{"formula": "monoclinic AgScW2O8", "sg": "No. 12", "xc": "HSE06", "magnetic moment per atom [μB per atom]": 0.00}
{"formula": "triclinic AgFe2Mo3O12", "sg": "No. 2", "xc": "r²SCAN+U with independent particles and r²SCAN+U's gap, at long wavelengths", "IPA birefringence Δn(0) in the static limit": 0.157, "independent-particle refractive index in the long-wavelength limit": 2.29}
{"formula": "Ca7Sn3N2", "sg": "Cmmm", "xc": "r²SCAN, with independent particles", "optical constant k of the film at 193 nm": 1.58, "Re(ñ) of the film at 193 nm": 0.94, "thickness needed to block 193 nm light to OD 3 [nm]": 72}
{"formula": "Hf3Si", "sg": "Cmcm", "xc": "r²SCAN", "magnetic moment per atom [μB per atom]": 0.00}
{"formula": "monoclinic Ga3AlN4", "sg": "No. 6", "xc": "r²SCAN+rVV10", "max. principal κL (300 K, BTE, r2SCAN) [W/m·K]": 170.90}
{"formula": "rhombohedral BiSbTe2S", "sg": "No. 160", "xc": "HSE06+D3", "calculated band-gap energy [eV]": 0.38}
{"formula": "monoclinic lead hexaselenohypodiphosphate", "sg": "No. 14", "xc": "r²SCAN+rVV10", "magnetic moment per atom [μB per atom]": 0.00}
{"formula": "triclinic ScTi9N10", "sg": "No. 2", "xc": "r²SCAN", "magnetic moment per atom [μB per atom]": 0.00}
{"formula": "orthorhombic TlCaZrF7", "sg": "No. 63", "xc": "HSE06", "calculated minimum direct band gap [eV]": 6.78}
{"formula": "kotoite-type manganese orthoborate", "xc": "Boltzmann equation in the hybrid HSE06", "remark": "without scattering by spins", "lattice thermal conductivity anisotropy κ_max/κ_min at 300 K (HSE06)": 1.12, "HSE06 lattice thermal conductivity along the least conductive direction at 300 K [W/m·K]": 3.39, "mean phonon thermal conductivity at 300 K from Boltzmann transport with the HSE06 hybrid functional [W/m·K]": 3.64}
{"formula": "tetragonal Al4GeSb2Te", "sg": "No. 121", "case": "temperature: 300, mass of: Ge, mass: 118.7", "xc": "Boltzmann equation in r²SCAN+rVV10, with Ge's mass set to 118.7", "relative coherence contribution to the lattice thermal conductivity at 300 K (BTE, r2SCAN, one element's mass changed) [%]": 0.40, "Γ_4ph/Γ_total of heat-carrying phonons at 300 K (r2SCAN, BTE, mass of one element changed) [%]": 12.7, "phonon mean free path at 50% cumulative lattice thermal conductivity at 300 K (BTE, r2SCAN, one element's mass changed) [nm]": 273.5, "lattice thermal conductivity along the a axis at 300 K from the Boltzmann transport equation in r2SCAN with the atomic mass of one element changed [W/m·K]": 29.27, "b-axis lattice thermal conductivity at 300 K (BTE, r2SCAN) with the atomic mass of one element changed [W/m·K]": 29.27, "c-axis lattice thermal conductivity at 300 K from the Boltzmann transport equation in r2SCAN with the atomic mass of one element altered [W/m·K]": 27.17}
{"formula": "hexagonal Nb2AuAl3", "sg": "No. 194", "xc": "r²SCAN, from the Fermi surface", "average plasma frequency ωp [eV]": 2.54}
{"formula": "rhombohedral Sc2PS", "sg": "No. 166", "case": "spin-orbit: if heavy", "xc": "phonons alone in r²SCAN, at 300 K", "intrinsic (phonon-limited) resistivity ρ at 300 K [μΩ-cm]": 14.86, "r2SCAN electron mean free path at 300 K, including any spin-orbit correction [nm]": 9.5}
{"formula": "cubic magnesium germanide", "measured": "thermal conductivity 6.6 W/(m K) (antifluorite, lattice part)", "xc": "Boltzmann equation in r²SCAN", "coherence fraction κC/(κP + κC) at 300 K from r2SCAN BTE calculations [%]": 2.10, "ratio of largest to smallest principal lattice thermal conductivity at 300 K from the phonon Boltzmann equation at the r²SCAN level": 1.00, "smallest principal value of the lattice thermal conductivity tensor at 300 K from the Boltzmann transport equation with r²SCAN [W/m·K]": 10.15, "average phonon broadening relative to mode frequency at 300 K from the BTE with the r2SCAN functional [%]": 1.13, "direction-averaged lattice contribution to the thermal conductivity at 300 K from Boltzmann transport theory at the r2SCAN level [W/m·K]": 10.15, "mean phonon thermal conductivity κph at 300 K and 20 nm grain size calculated with the r2SCAN functional [W/m·K]": 5.03}
{"formula": "orthorhombic Zn2InPN4", "sg": "No. 31", "xc": "the Bethe-Salpeter equation for an X-ray absorption spectrum (on r²SCAN's bands)", "BSE absorption cross-section at the first N K-edge peak [Mb]": 2.26}
{"formula": "(110) tetragonal Sc2PdAl surface", "sg": "No. 123", "xc": "r²SCAN", "specific surface energy [J m⁻²]": 1.42}